First-principles data

Cu4 Gd1 In1 [F4̄3m], neutral V_Gd defect, 24-atom cell by HSE12s -> calculated HOMO-LUMO energy gap ΔEHL 0.000 eV